DFT results

| Crystal | Space group | Theory | Theoretical density [g/cc] | Energy above the convex hull of competing phases [meV atom⁻¹] | Cohesive energy of the solid [eV atom⁻¹] | Density of states at the Fermi energy [per eV per atom] |
|---|---|---|---|---|---|---|
| CaYNi4Si4 | P4/mmm | r2SCAN | 5.29 | 2 | 5.11 | 0.53 |